We ran HSE06 ΔSCF on r2SCAN geometries on a Ga atom (neighbours O at 1.82, 1.87 and 1.91 Å; H at 1.55 Å; nearest metal Ga at 3.12 Å; 1.55 Å from the defect) at an O vacancy holding one H (charge -1; as H on metal; the missing O was bonded to 1 In, 1 Ga and 2 Zn; nearest metals Ga at 1.9 Å, Zn at 2.4 Å, Zn at 2.5 Å, In at 2.9 Å and Ga at 3.4 Å) in a-InGaZnO4 (cooling rate 270 K/ps) (remark: not checked against measurements; a learned potential made the glass; it may ionize in a larger cell; metals trap two of the electrons, and in HSE06 such forms are almost never as stable as charge +1; without the cell's charged background, about 0.2 eV higher per unit of positive charge) and found that its core-level Ga 2p binding-energy shift (relative to its element's mean in the defect-free film) is -0.03 eV.
We ran PBEsol ΔSCF on r2SCAN geometries on a carbon-on-oxygen substitution (CO) in β-Ga2O3 (space group C2/m) (charge -2, on the O site with 4 Ga at 1.87 to 2.07 Å, atom: Ga with 1 C at 1.92 Å and 5 O at 1.97 to 2.32 Å, 1.9 Å from the defect) (remark: such values missed their lab check, which had only other elements) and found that its core-level Ga 2p binding-energy shift (relative to the same site in the perfect crystal) is -1.48 eV and its core-level Ga 2p binding-energy shift (relative to the mean over Ga's sites in the perfect crystal) is -1.54 eV.